Relaxed structures from a DFT study of these cases:
- a Ga vacancy with added 2 H near the interface of Al2O3 on GaN(0001)
- a Ga vacancy near the interface of Al2O3 on GaN(0001)

They can include metastable forms and reference structures, such as a clean host or a free molecule. Learned potentials proposed many of the starting structures, and made any amorphous part.

A periodic cell (Al52Ga74H6N75O79, charge -1), relaxed in r2SCAN:
286
Lattice="11.4785 0 0 -0.4415 11.47 0 -0.3313 -0.3754 23.6772" pbc="T T T"
N 7.801 5.467 0.043
N 0.744 10.062 0.024
N 8.688 2.428 0.115
N 2.479 3.988 0.062
N 10.896 4.771 0.076
N 6.907 8.527 0.148
N 6.487 0.148 0.223
N 0.288 1.67 0.174
N 4.693 6.242 0.176
N 1.631 7.044 0.243
N 3.847 9.335 0.171
N 9.981 7.809 0.299
N 9.098 10.866 0.274
Ga 5.105 1.455 0.667
Ga 2.112 2.178 0.682
Ga 10.429 3.001 0.741
Ga 7.304 3.71 0.675
Ga 4.259 4.443 0.748
Ga 2.492 10.601 0.732
Ga 8.249 0.708 0.846
Ga 1.163 5.221 0.766
Ga 9.527 5.973 0.786
Ga 6.505 6.723 0.77
Ga 3.426 7.55 0.815
Ga 0.285 8.335 0.82
Ga 5.612 9.806 0.808
Ga 10.916 11.319 0.775
Ga 8.629 9.065 0.882
N 5.149 1.433 2.658
N 2.079 2.197 2.656
N 10.468 2.968 2.7
N 7.359 3.719 2.675
N 4.271 4.481 2.71
N 1.192 5.256 2.72
N 9.577 6.004 2.743
N 6.494 6.779 2.729
N 5.611 9.849 2.747
N 2.506 10.615 2.697
N 10.919 11.37 2.72
N 8.25 0.685 2.771
N 3.402 7.555 2.75
N 0.318 8.323 2.757
N 8.685 9.085 2.804
Ga 3.395 0.932 3.332
Ga 0.321 1.695 3.341
Ga 5.604 3.207 3.329
Ga 2.512 3.972 3.349
Ga 6.472 0.178 3.361
Ga 8.697 2.479 3.358
Ga 10.912 4.743 3.371
Ga 7.807 5.491 3.353
Ga 4.728 6.265 3.354
Ga 1.638 7.035 3.379
Ga 10.024 7.794 3.377
Ga 6.917 8.564 3.395
Ga 3.835 9.351 3.362
Ga 0.761 10.108 3.386
Ga 9.147 10.882 3.383
N 6.498 0.188 5.31
N 3.403 0.948 5.29
N 0.331 1.705 5.299
N 8.723 2.476 5.315
N 5.621 3.23 5.29
N 2.522 3.991 5.31
N 10.931 4.755 5.326
N 7.83 5.521 5.306
N 4.741 6.294 5.307
N 1.652 7.048 5.327
N 10.045 7.814 5.329
N 6.941 8.596 5.335
N 3.852 9.361 5.31
N 0.766 10.116 5.327
N 9.164 10.894 5.325
Ga 5.165 1.453 5.944
Ga 7.388 3.74 5.942
Ga 4.295 4.506 5.928
Ga 6.513 6.804 5.942
Ga 3.419 7.576 5.947
Ga 8.723 9.107 5.947
Ga 11.372 -0.072 5.976
Ga 8.27 0.69 5.957
Ga 2.085 2.212 5.974
Ga 10.493 2.972 5.969
Ga 1.213 5.27 5.981
Ga 9.599 6.026 5.951
Ga 0.336 8.332 5.971
Ga 5.615 9.879 5.96
Ga 2.531 10.638 5.96
N -0.087 -0.064 7.916
N 8.286 0.693 7.911
N 5.169 1.469 7.888
N 2.091 2.229 7.937
N 10.514 2.981 7.927
N 7.407 3.75 7.89
N 4.309 4.534 7.876
N 9.614 6.033 7.901
N 6.543 6.838 7.885
N 3.436 7.595 7.896
N 0.36 8.335 7.919
N 8.754 9.124 7.889
N 5.633 9.905 7.908
N 2.55 10.65 7.891
N 1.227 5.291 7.95
Ga 8.74 2.473 8.539
Ga 5.627 3.248 8.5
Ga 7.841 5.541 8.526
Ga 4.775 6.323 8.495
Ga 10.067 7.83 8.5
Ga 6.982 8.643 8.511
Ga 3.863 9.389 8.547
Ga 6.507 0.232 8.563
Ga 3.416 0.946 8.581
Ga 0.336 1.691 8.626
Ga 2.565 4.01 8.564
Ga 10.931 4.768 8.575
Ga 1.687 7.088 8.567
Ga 0.801 10.126 8.617
Ga 9.197 10.905 8.57
N 5.635 3.275 10.425
N 4.832 6.347 10.422
N 9.979 7.793 10.435
N 7.006 8.705 10.448
N 6.494 0.299 10.517
N 3.412 0.968 10.53
N 8.75 2.487 10.478
N 2.606 4.038 10.532
N 7.836 5.546 10.479
N 3.885 9.412 10.492
N 0.841 10.112 10.489
N 9.23 10.929 10.519
N 0.329 1.696 10.612
N 10.933 4.776 10.553
N 1.82 7.035 10.56
H 10.87 8.142 10.793
H 1.21 7.787 10.897
Ga 7.395 3.742 11.03
Ga 4.401 4.585 11.074
Ga 1.244 5.276 11.131
Ga 6.571 6.898 11.068
Ga 3.594 7.636 11.139
Ga 8.778 9.175 11.111
Ga 5.652 9.968 11.059
Ga 8.299 0.707 11.19
Ga 5.124 1.558 11.182
Ga 2.114 2.243 11.162
Ga 10.472 2.968 11.176
Ga 9.585 6.038 11.151
Ga 2.503 10.625 11.19
Ga -0.438 11.265 11.234
H 8.322 0.612 12.726
O 7.287 3.338 12.843
O 6.743 7.419 12.834
O 4.908 4.799 12.9
O 9.156 6.195 12.947
O 4.114 7.545 12.92
O 9.216 9.009 12.93
O 5.457 10.025 12.894
O 4.69 2.027 12.964
O 1.823 2.448 13.005
O 1.157 5.097 12.958
O 10.343 3.091 13.126
O -0.116 10.813 13.064
O 2.648 10.853 13.084
O 0.121 7.744 13.744
Al 8.271 7.73 13.67
Al 5.634 3.322 13.76
Al 0.555 3.577 13.811
Al 5.499 8.429 13.835
Al 4.311 6.1 13.932
Al 4.235 10.845 13.934
Al 8.638 3.026 13.959
Al 10.799 9.333 13.969
Al 1.67 -0.203 14.308
Al 0.995 6.366 14.277
Al 2.965 2.412 14.392
Al 9.63 5.715 14.552
O 2.76 6.156 14.744
O 8.697 1.449 14.792
O -0.288 4.955 14.845
O 7.048 8.692 14.884
O 5.552 0.488 14.989
O 4.191 3.587 14.996
O 4.348 9.38 14.988
O 0.455 0.905 15.127
O 8.623 4.419 15.067
O 5.456 6.749 15.102
O 3.074 0.787 15.188
O 6.698 3.002 15.24
O 9.214 7.3 15.193
O 9.553 10.3 15.182
Al 10.208 0.587 15.341
O 1.507 3.168 15.346
O 0.812 9.818 15.285
Al 7.029 1.222 15.604
Al 8.045 9.764 15.898
O 0.872 6.507 16.28
Al 7.371 4.312 16.447
Al 6.626 7.436 16.365
Al 4.478 0.846 16.484
Al 2.589 6.498 16.452
O 7.298 11.194 16.514
Al 0.722 2.03 16.633
Al -0.026 5.044 16.631
Al 4.233 3.898 16.732
Al 4.06 9.185 16.672
O 10.387 1.539 16.818
Al 0.945 9.05 16.837
O 2.607 8.204 16.854
O 7.56 6.073 17.039
Al 9.399 7.447 17.046
O 6.103 1.426 17.212
O 10.024 5.789 17.195
O 7.996 8.566 17.168
O 3.74 2.318 17.297
O 5.785 4.335 17.416
O 3.143 5.165 17.442
O 5.286 8.098 17.402
O 10.751 8.669 17.364
O 3.931 10.765 17.458
O 0.194 3.606 17.569
O 8.511 3.731 17.731
Al 7.101 0.339 18.065
O 1.52 1.353 18.131
Al 9.51 2.374 18.057
O 1.498 9.791 18.444
Al 8.855 5.363 18.593
O 8.468 1.111 18.765
Al 3.221 2.257 18.984
Al 10.187 9.208 19.017
O 9.518 7.241 19.08
Al 5 7.64 19.095
Al 1.474 -0.088 19.172
Al 5.79 4.568 19.21
O 5.866 10.739 19.222
O -0.686 10.952 19.175
O 1.519 6.588 19.324
Al 0.247 3.459 19.426
O 2.097 3.629 19.44
Al 2.832 5.292 19.379
O 4.56 5.97 19.417
O 3.667 8.772 19.443
O 8.658 10.091 19.442
Al 4.044 10.613 19.37
O 10.55 2.132 19.49
O 3.347 0.546 19.628
O 10.546 4.885 19.609
Al 1.84 8.394 19.62
Al 9.839 0.423 19.689
O 4.736 3.198 19.711
O 7.432 5.08 19.74
Al -0.369 6.629 19.822
O 6.441 8.044 19.945
Al 7.071 9.63 19.853
O 0.021 8.468 20.055
O 1.056 11.133 21.107
O 0.469 3.562 21.334
O 2.94 5.159 21.307
O 3.919 10.572 21.33
O 9.289 0.597 21.418
O 6.662 2.008 21.366
O 1.958 8.579 21.448
O 3.337 2.24 21.574
Al 5.174 2.881 21.568
O 8.873 3.798 21.604
O 5.711 4.721 21.561
Al 7.52 5.072 21.64
O 10.739 6.331 21.591
O 7.171 9.72 21.633
Al 3.094 0.412 21.659
O 7.949 6.868 21.733
O 4.765 7.6 21.736
Al 0.393 9.535 21.746
Al 2.175 3.615 21.837
Al 10.522 4.506 21.82
O 9.97 9.226 21.775
Al 8.285 2.086 21.905
Al 6.569 8.029 21.889
Al 4.402 5.86 21.994
Al 3.585 8.951 21.99
Al 8.701 10.438 22.129
Al 9.55 7.499 22.151
H -0.063 1.281 22.829
H 6.192 -0.25 22.879
H 1.297 6.701 22.9
N 3.036 0.478 23.641
N 5.206 2.834 23.658

A periodic cell (Al52Ga74H6N75O79, charge -1), relaxed in r2SCAN:
286
Lattice="11.4785 0 0 -0.4415 11.47 0 -0.3313 -0.3754 23.6772" pbc="T T T"
N 7.801 5.469 0.042
N 0.744 10.066 0.024
N 8.688 2.43 0.114
N 2.479 3.99 0.062
N 10.896 4.773 0.076
N 6.907 8.53 0.147
N 6.488 0.151 0.223
N 0.288 1.672 0.174
N 4.693 6.244 0.174
N 1.631 7.047 0.241
N 3.847 9.338 0.17
N 9.981 7.812 0.299
N 9.099 10.868 0.275
Ga 5.106 1.458 0.666
Ga 2.112 2.181 0.682
Ga 10.429 3.004 0.741
Ga 7.304 3.713 0.674
Ga 4.259 4.446 0.747
Ga 2.492 10.604 0.732
Ga 8.25 0.71 0.847
Ga 1.163 5.224 0.766
Ga 9.527 5.976 0.786
Ga 6.505 6.726 0.769
Ga 3.427 7.553 0.814
Ga 0.286 8.338 0.82
Ga 5.613 9.808 0.808
Ga 10.916 11.321 0.776
Ga 8.629 9.067 0.883
N 5.151 1.436 2.658
N 2.08 2.201 2.655
N 10.469 2.971 2.7
N 7.36 3.722 2.674
N 4.273 4.485 2.709
N 1.192 5.26 2.717
N 9.578 6.007 2.742
N 6.495 6.782 2.728
N 3.403 7.559 2.748
N 5.613 9.852 2.746
N 2.508 10.618 2.698
N 10.921 11.373 2.722
N 8.252 0.687 2.772
N 0.319 8.327 2.756
N 8.687 9.088 2.804
Ga 3.397 0.937 3.331
Ga 0.323 1.7 3.339
Ga 5.605 3.212 3.328
Ga 2.513 3.977 3.349
Ga 6.474 0.18 3.361
Ga 8.698 2.482 3.357
Ga 10.913 4.746 3.371
Ga 7.808 5.495 3.353
Ga 4.728 6.269 3.354
Ga 1.64 7.038 3.378
Ga 10.026 7.797 3.377
Ga 6.918 8.566 3.396
Ga 3.838 9.353 3.362
Ga 0.763 10.11 3.387
Ga 9.148 10.884 3.383
N 6.501 0.19 5.311
N 3.406 0.955 5.29
N 0.334 1.71 5.3
N 8.726 2.478 5.315
N 5.622 3.236 5.289
N 2.523 3.998 5.307
N 10.932 4.758 5.323
N 7.83 5.525 5.305
N 4.74 6.3 5.305
N 1.653 7.052 5.322
N 10.049 7.815 5.329
N 6.946 8.598 5.336
N 3.856 9.365 5.309
N 0.771 10.119 5.332
N 9.168 10.895 5.329
Ga 5.171 1.459 5.941
Ga 7.39 3.744 5.941
Ga 4.294 4.514 5.931
Ga 9.599 6.026 5.949
Ga 6.511 6.807 5.944
Ga 8.729 9.106 5.949
Ga 11.375 -0.065 5.969
Ga 8.274 0.693 5.956
Ga 2.088 2.223 5.972
Ga 10.495 2.978 5.968
Ga 1.214 5.278 5.988
Ga 3.416 7.579 5.955
Ga 0.341 8.327 5.972
Ga 5.619 9.88 5.96
Ga 2.541 10.644 5.952
N -0.076 -0.057 7.921
N 8.296 0.691 7.911
N 5.178 1.474 7.884
N 2.095 2.24 7.936
N 10.516 2.981 7.928
N 7.41 3.751 7.887
N 4.307 4.543 7.876
N 1.222 5.297 7.942
N 9.613 6.031 7.897
N 6.541 6.84 7.886
N 3.433 7.605 7.893
N 0.364 8.34 7.921
N 8.764 9.122 7.894
N 5.64 9.906 7.909
N 2.559 10.662 7.892
Ga 8.742 2.475 8.538
Ga 5.626 3.26 8.496
Ga 7.838 5.543 8.525
Ga 4.766 6.337 8.508
Ga 10.076 7.819 8.502
Ga 6.989 8.64 8.512
Ga 3.871 9.383 8.548
Ga 0.809 10.124 8.53
Ga 6.514 0.231 8.558
Ga 3.426 0.966 8.567
Ga 0.344 1.706 8.619
Ga 2.56 4.031 8.574
Ga 10.937 4.773 8.578
Ga 9.202 10.902 8.567
Ga 1.694 7.087 8.654
N 5.634 3.282 10.418
N 4.824 6.365 10.429
N 9.999 7.764 10.438
N 7.033 8.702 10.448
N 6.503 0.291 10.511
N 3.417 0.985 10.519
N 8.755 2.479 10.478
N 2.601 4.036 10.538
N 7.821 5.54 10.477
N 3.894 9.412 10.493
N 0.887 10.194 10.47
N 9.25 10.918 10.52
N 0.344 1.687 10.617
N 10.935 4.768 10.552
N 1.757 7.083 10.562
H 10.946 7.906 10.8
H 0.791 9.23 10.804
Ga 7.392 3.738 11.027
Ga 4.392 4.601 11.066
Ga 1.256 5.363 11.118
Ga 9.569 6.01 11.144
Ga 6.554 6.899 11.068
Ga 3.481 7.618 11.135
Ga 8.813 9.153 11.113
Ga 5.669 9.951 11.057
Ga 8.301 0.702 11.188
Ga 5.148 1.567 11.17
Ga 2.127 2.272 11.173
Ga 10.477 2.979 11.171
Ga 2.617 10.68 11.199
Ga -0.034 -0.142 11.268
H 8.35 0.591 12.722
O 7.288 3.337 12.84
O 6.732 7.424 12.833
O 4.896 4.788 12.902
O 9.147 6.197 12.943
O 4.106 7.553 12.91
O 9.214 9.01 12.937
O 5.459 10.039 12.89
O 4.732 1.988 12.951
O 1.825 2.44 13.018
O 1.147 5.094 12.951
O -0.1 10.781 13.041
O 10.342 3.087 13.121
O 2.654 10.862 13.082
Al 8.258 7.73 13.668
Al 5.628 3.311 13.754
Al 0.547 3.587 13.802
O 0.092 7.737 13.787
Al 5.482 8.435 13.825
Al 4.305 6.11 13.914
Al 4.247 10.867 13.934
Al 8.637 3.035 13.957
Al 10.785 9.325 13.991
Al 1.669 -0.204 14.312
Al 0.994 6.359 14.266
Al 2.928 2.415 14.432
Al 9.631 5.726 14.547
O 2.756 6.148 14.738
O 8.692 1.457 14.791
O -0.292 4.957 14.846
O 7.034 8.699 14.883
O 5.552 0.495 15.006
O 4.185 3.561 14.997
O 4.341 9.395 14.982
O 0.439 0.902 15.111
O 8.625 4.427 15.064
O 5.443 6.751 15.1
O 3.064 0.78 15.195
O 6.696 3.01 15.239
O 9.192 7.303 15.194
O 9.545 10.302 15.179
Al 10.193 0.589 15.344
O 0.803 9.821 15.285
O 1.485 3.168 15.355
Al 7.028 1.235 15.613
Al 8.034 9.768 15.897
O 0.875 6.501 16.291
Al 7.374 4.321 16.444
Al 2.592 6.494 16.445
Al 6.616 7.439 16.357
Al 4.479 0.848 16.494
O 7.304 11.206 16.516
Al 0.706 2.026 16.636
Al -0.031 5.044 16.632
Al 4.24 3.897 16.73
Al 4.056 9.189 16.666
O 10.381 1.53 16.823
O 2.607 8.204 16.843
Al 0.94 9.037 16.832
O 7.557 6.081 17.037
Al 9.383 7.446 17.046
O 6.104 1.433 17.222
O 10.02 5.794 17.196
O 7.986 8.573 17.168
O 3.738 2.319 17.299
O 5.788 4.337 17.416
O 3.149 5.164 17.438
O 5.281 8.103 17.398
O 10.742 8.668 17.359
O 3.93 10.766 17.46
O 0.174 3.601 17.571
O 8.511 3.734 17.729
Al 7.104 0.345 18.07
O 1.516 1.349 18.122
Al 9.514 2.381 18.061
O 1.494 9.786 18.438
Al 8.857 5.364 18.596
O 8.469 1.119 18.771
Al 3.222 2.26 18.987
Al 10.185 9.209 19.013
O 9.514 7.244 19.081
Al 4.998 7.643 19.091
Al 1.473 -0.09 19.166
Al 5.79 4.571 19.209
O 5.867 10.741 19.223
O -0.687 10.952 19.172
O 1.519 6.589 19.324
Al 0.245 3.463 19.428
O 2.093 3.631 19.432
Al 2.832 5.293 19.375
O 4.56 5.973 19.415
O 3.665 8.774 19.443
O 8.657 10.094 19.44
Al 4.045 10.614 19.371
O 10.553 2.133 19.494
O 3.344 0.547 19.625
O 10.543 4.888 19.609
Al 1.838 8.395 19.619
Al 9.84 0.425 19.69
O 4.735 3.201 19.71
O 7.432 5.081 19.74
Al -0.371 6.631 19.821
O 6.439 8.045 19.943
Al 7.071 9.63 19.851
O 0.019 8.469 20.053
O 1.055 11.133 21.103
O 0.47 3.568 21.334
O 2.941 5.159 21.304
O 3.917 10.574 21.329
O 9.289 0.599 21.419
O 6.662 2.01 21.365
O 1.956 8.581 21.447
O 3.334 2.242 21.57
Al 5.175 2.884 21.567
O 8.873 3.8 21.604
O 5.711 4.723 21.56
Al 7.52 5.074 21.64
O 10.738 6.333 21.59
O 7.171 9.721 21.631
Al 3.091 0.413 21.658
O 7.948 6.87 21.732
O 4.764 7.603 21.735
Al 0.392 9.538 21.746
Al 2.175 3.618 21.839
Al 10.521 4.509 21.823
O 9.97 9.229 21.775
Al 8.285 2.088 21.905
Al 6.568 8.031 21.888
Al 4.402 5.862 21.993
Al 3.584 8.954 21.988
Al 8.7 10.44 22.13
Al 9.549 7.502 22.151
H -0.063 1.283 22.83
H 6.194 -0.247 22.879
H 1.296 6.705 22.898
N 3.036 0.482 23.64
N 5.206 2.837 23.657

A periodic cell (Al52Ga74H6N75O79, charge -1), relaxed in r2SCAN:
286
Lattice="11.4785 0 0 -0.4415 11.47 0 -0.3313 -0.3754 23.6772" pbc="T T T"
N 7.81 5.468 0.037
N 0.748 10.068 0.029
N 8.694 2.431 0.118
N 2.486 3.984 0.058
N 10.905 4.767 0.095
N 6.911 8.531 0.143
N 6.491 0.15 0.219
N 0.292 1.67 0.176
N 4.702 6.242 0.176
N 1.637 7.044 0.238
N 3.851 9.338 0.166
N 9.988 7.811 0.298
N 9.101 10.871 0.271
Ga 5.108 1.456 0.665
Ga 2.115 2.177 0.686
Ga 7.309 3.714 0.676
Ga 4.265 4.444 0.748
Ga 2.497 10.602 0.736
Ga 8.251 0.709 0.848
Ga 10.434 2.996 0.755
Ga 1.177 5.221 0.773
Ga 9.531 5.977 0.792
Ga 6.513 6.727 0.77
Ga 3.433 7.552 0.814
Ga 0.292 8.337 0.821
Ga 5.615 9.808 0.808
Ga 10.917 11.32 0.781
Ga 8.633 9.069 0.881
N 5.151 1.434 2.653
N 2.081 2.196 2.657
N 10.47 2.966 2.706
N 7.359 3.721 2.67
N 4.276 4.481 2.706
N 1.198 5.256 2.717
N 9.578 6.004 2.74
N 6.498 6.779 2.724
N 3.407 7.556 2.745
N 5.613 9.85 2.743
N 2.509 10.615 2.698
N 10.92 11.369 2.723
N 8.25 0.686 2.771
N 0.322 8.323 2.752
N 8.686 9.087 2.799
Ga 3.399 0.932 3.333
Ga 0.323 1.694 3.344
Ga 5.606 3.208 3.332
Ga 6.472 0.177 3.362
Ga 8.695 2.48 3.36
Ga 2.517 3.973 3.351
Ga 10.915 4.745 3.37
Ga 7.808 5.492 3.356
Ga 4.732 6.266 3.355
Ga 1.643 7.036 3.379
Ga 10.026 7.795 3.373
Ga 6.918 8.563 3.396
Ga 3.84 9.35 3.364
Ga 0.763 10.106 3.388
Ga 9.146 10.882 3.385
N 6.494 0.186 5.311
N 3.406 0.945 5.29
N 0.33 1.704 5.301
N 8.717 2.477 5.313
N 5.622 3.228 5.291
N 2.525 3.991 5.306
N 10.93 4.755 5.314
N 7.826 5.52 5.302
N 4.742 6.294 5.303
N 1.653 7.046 5.316
N 10.044 7.811 5.314
N 6.939 8.593 5.331
N 3.854 9.361 5.309
N 0.767 10.113 5.329
N 9.162 10.894 5.326
Ga 5.167 1.454 5.948
Ga 4.298 4.51 5.931
Ga 8.724 9.096 5.947
Ga 11.37 -0.075 5.967
Ga 8.265 0.692 5.954
Ga 2.089 2.214 5.964
Ga 10.487 2.978 5.959
Ga 7.387 3.745 5.952
Ga 1.211 5.273 5.982
Ga 9.596 6.027 5.951
Ga 6.513 6.803 5.952
Ga 3.416 7.573 5.954
Ga 0.331 8.316 5.971
Ga 5.617 9.874 5.968
Ga 2.536 10.634 5.953
N -0.087 -0.069 7.925
N 8.274 0.696 7.908
N 5.165 1.469 7.896
N 2.095 2.225 7.926
N 10.5 2.978 7.913
N 7.402 3.751 7.899
N 4.312 4.536 7.873
N 1.219 5.284 7.931
N 9.61 6.026 7.88
N 6.544 6.834 7.89
N 3.436 7.598 7.886
N 0.354 8.323 7.904
N 8.75 9.117 7.872
N 5.631 9.904 7.916
N 2.547 10.647 7.897
Ga 8.732 2.474 8.542
Ga 5.623 3.254 8.51
Ga 2.562 4.021 8.549
Ga 4.77 6.332 8.507
Ga 6.991 8.634 8.525
Ga 3.864 9.371 8.55
Ga 0.798 10.089 8.516
Ga 9.168 10.886 8.533
Ga 6.5 0.227 8.569
Ga 3.415 0.945 8.572
Ga 0.333 1.714 8.575
Ga 10.921 4.777 8.56
Ga 7.853 5.548 8.55
Ga 1.685 7.084 8.642
Ga 10.063 7.813 8.578
N 5.623 3.264 10.442
N 4.846 6.349 10.43
N 9.99 7.794 10.431
N 6.477 0.295 10.533
N 3.39 0.937 10.537
N 8.744 2.473 10.487
N 2.609 3.999 10.505
N 10.923 4.767 10.527
N 7.843 5.527 10.503
N 1.814 7.029 10.53
N 7 8.709 10.458
N 3.875 9.4 10.5
N 0.85 10.137 10.479
N 9.192 10.909 10.488
N 0.324 1.695 10.579
H 0.605 9.178 10.771
Ga -0.079 -0.14 11.046
Ga 7.392 3.745 11.037
Ga 1.25 5.331 11.018
Ga 2.111 2.252 11.14
Ga 4.382 4.599 11.056
Ga 9.623 6.118 11.141
Ga 6.579 6.892 11.056
Ga 3.497 7.592 11.115
Ga 8.847 9.097 11.08
Ga 5.653 9.943 11.052
Ga 8.282 0.697 11.189
Ga 5.11 1.559 11.183
Ga 10.464 3.003 11.152
Ga 2.576 10.624 11.218
H 8.376 0.591 12.726
O 6.701 7.384 12.847
O 7.279 3.325 12.857
O 4.853 4.791 12.911
O 1.162 5.029 12.855
O 4.043 7.543 12.925
O 5.44 10.022 12.889
O 4.648 2.018 12.995
O 1.821 2.4 12.981
O 9.173 6.186 12.991
O 9.177 9.017 12.96
O -0.198 10.828 13.007
O 10.373 3.099 13.137
O 2.619 10.823 13.135
H -0.184 0.115 13.445
Al 8.244 7.699 13.649
O 0.131 7.755 13.709
Al 5.622 3.339 13.765
Al 0.587 3.566 13.783
Al 5.449 8.408 13.818
Al 8.667 3.06 13.95
Al 4.226 6.097 13.923
Al 4.262 10.861 13.942
Al 1.009 6.348 14.023
Al 10.687 9.219 14.068
Al 3.004 2.367 14.333
Al 1.318 11.182 14.473
Al 9.682 5.769 14.621
O 2.641 6.131 14.745
O 8.696 1.487 14.811
O -0.151 5.105 14.88
O 7.005 8.659 14.888
O 5.554 0.526 15
O 4.176 3.57 15.006
O 4.363 9.418 14.995
O 0.395 0.812 15.065
O 8.696 4.422 15.077
O 5.329 6.767 15.12
O 3.073 0.762 15.237
O 9.271 7.408 15.184
O 9.513 10.313 15.18
O 1.506 3.095 15.295
O 6.696 3.05 15.251
O 0.738 9.719 15.299
Al 10.14 0.589 15.445
Al 7.031 1.269 15.61
Al 8.003 9.745 15.889
Al 6.548 7.451 16.341
Al 7.389 4.346 16.438
O 7.771 -0.248 16.497
Al 4.5 0.866 16.52
Al 2.583 6.526 16.452
Al 0.742 2.076 16.627
O 0.853 6.72 16.611
Al 4.243 3.91 16.737
Al 0.011 5.176 16.693
Al 4.083 9.221 16.679
O 10.421 1.615 16.823
O 2.68 8.225 16.802
Al 0.894 8.779 16.815
O 7.533 6.112 16.926
O 9.956 5.787 17.116
Al 9.305 7.451 17.075
O 6.132 1.441 17.226
O 7.922 8.59 17.189
O 3.764 2.33 17.322
O 5.795 4.353 17.425
O 3.135 5.175 17.424
O 5.281 8.126 17.425
O 10.645 8.695 17.358
O 0.272 3.678 17.543
O 3.958 10.788 17.48
O 8.506 3.752 17.743
Al 7.126 0.338 18.063
O 1.526 1.335 18.078
Al 9.506 2.402 18.071
O 1.457 9.709 18.406
Al 8.917 5.349 18.635
O 8.498 1.111 18.754
Al 3.27 2.265 19.018
Al 10.218 9.259 19.001
Al 1.505 -0.119 19.103
O 9.495 7.18 19.069
Al 4.994 7.648 19.108
Al 5.81 4.576 19.217
O 5.896 10.739 19.223
O -0.667 10.984 19.157
Al 0.279 3.482 19.407
O 2.125 3.623 19.442
Al 2.842 5.298 19.387
O 4.566 5.971 19.411
O 1.536 6.586 19.387
Al 4.074 10.616 19.391
O 10.571 2.163 19.477
O 10.578 4.897 19.547
O 3.667 8.784 19.464
O 8.685 10.101 19.453
O 3.346 0.531 19.607
Al 1.836 8.394 19.635
Al 9.868 0.447 19.697
O 4.77 3.193 19.722
O 7.454 5.088 19.738
Al -0.367 6.634 19.83
Al 7.099 9.614 19.837
O 6.445 8.039 19.948
O -0.003 8.458 20.052
O 1.064 11.121 21.087
O 0.481 3.588 21.323
O 2.964 5.147 21.311
O 3.929 10.581 21.334
O 9.312 0.611 21.418
O 6.683 2.012 21.365
O 1.949 8.587 21.456
O 3.341 2.232 21.551
Al 5.195 2.883 21.577
O 8.896 3.804 21.599
O 5.729 4.729 21.554
Al 7.536 5.082 21.643
O 10.724 6.312 21.586
O 7.184 9.722 21.621
Al 3.086 0.406 21.659
O 7.954 6.877 21.733
O 4.767 7.602 21.732
Al 2.187 3.613 21.836
O 9.98 9.232 21.785
Al 0.395 9.547 21.759
Al 8.301 2.094 21.914
Al 10.538 4.498 21.868
Al 6.573 8.036 21.889
Al 4.416 5.861 21.999
Al 3.585 8.954 21.986
Al 8.708 10.445 22.125
Al 9.555 7.503 22.154
H -0.064 1.28 22.832
H 6.197 -0.248 22.876
H 1.306 6.701 22.895
N 3.038 0.48 23.637
N 5.212 2.835 23.649
